Within TPSS, MnFeB8 [P2/m] (remark: doubtful: it includes the strain energy of another functional's geometry) is found to have an alloy formation enthalpy from the Pnnm parent compounds MnB<sub>4</sub> and FeB<sub>4</sub> of -3.035 meV atom⁻¹.